At the r²SCAN level, amorphous Ca$_{0.59}$Zr$_{0.2}$Mg$_{0.16}$P$_{0.05}$ (remark: a learned potential made the glass; the alloy has partly unmixed) shows a resistivity ρ at 300 K (Kubo-Greenwood) of 143 μΩ·cm. At the r2SCAN+rVV10 level, amorphous silicon-nitrogen-hydrogen (83 at.% Si, 10 at.% N and 7 at.% H, mass density 2.191 g cm⁻³) (remark: a learned potential made the glass) shows a vibrational specific heat (harmonic, T = 500 K) of 0.886 kJ/(kg K) and a vibrational specific heat (harmonic, T = 600 K) of 0.915 kJ/(kg K). At the r2SCAN+rVV10 level, amorphous Se$_{0.65}$Ge$_{0.25}$Ga$_{0.1}$ (remark: a learned potential made the glass; this method failed its lab check; its conductivities tend to be low) shows an Allen–Feldman thermal conductivity κ$_{AF}$ at T = 100 K of 0.139 W/mK, an Allen–Feldman thermal conductivity κ$_{AF}$ at T = 150 K of 0.150 W/mK, an Allen–Feldman thermal conductivity κ$_{AF}$ at T = 200 K of 0.156 W/mK, an Allen–Feldman thermal conductivity κ$_{AF}$ at T = 250 K of 0.158 W/mK, an Allen–Feldman thermal conductivity κ$_{AF}$ at T = 400 K of 0.162 W/mK and an Allen–Feldman thermal conductivity κ$_{AF}$ at T = 500 K of 0.162 W/mK. At the r2SCAN+rVV10 level, amorphous Ge26Se57S17 (remark: a learned potential made the glass) shows an electronic dielectric constant of 5.88 and a static dielectric constant (electronic + ionic) of 7.73.